Simulation summary

| compound | case | theory | distance between the Zn and C atoms that become bonded in the reaction [Å] | Mayer bond order of the Zn–C bond formed in the reaction |
|---|---|---|---|---|
| precursor complex in the gas-phase ligand metathesis of Rh(CH2CHCH2)3 with Zn(C2H5)2 giving Rh(CH2CHCH2)2(C2H5) and Zn(CH2CHCH2)(C2H5) | singlet state | ωB97X-D3(BJ) | 2.72 | 0.13 |